Q: What does a mean-field microkinetic model on r²SCAN+rVV10//rev-vdW-DF2 (worse than guessing on published processes) give for thermal ALD of Rh on Rh(111) from RhCp(CO)2, then O3, then H2 (doses: 10 Pa for 2 s then 100 Pa for 10 s then 100 Pa for 10 s, with 5 s purges) (remark: this model missed its lab check; the model has no sink for the precursor's carbon, so any that stays limits growth; the slab's lower magnetic state isn't used; self-limited growth)?
A: The net Rh growth per cycle (100 °C) is 1.6 atoms/nm², the net Rh growth per cycle (200 °C) is 4.3 atoms/nm², the net Rh growth per cycle (300 °C) is 9.9 atoms/nm² and the net Rh growth per cycle (400 °C) is 6.3 atoms/nm².